FeF2 (C2/m), (110) surface, 3.7 Å film; GGA-PBEsol (remark: not the ground state); average nearest-neighbor distance ⟨dNN⟩: 1.883 Å; film thickness (nucleus to nucleus): 3.321 Å; shortest nearest-neighbor distance: 1.867 Å
cubic RuTiV2(110) slab (F-43m), film thickness 6.4 Å; r2SCAN meta-GGA; average nearest-neighbor distance ⟨dNN⟩: 2.541 Å; film thickness (nucleus to nucleus): 4.369 Å; shortest nearest-neighbor distance: 2.488 Å